{"formula": "the reaction SiH2N(CH3)2* → SiHN(CH3)2* + H* on Si/Ti-terminated Ti5Si3(0001)", "xc": "rev-vdW-DF2", "remark": "not checked against measurements; the program warned about an electronic state", "reaction energy (each species adsorbed separately) [eV]": -0.75}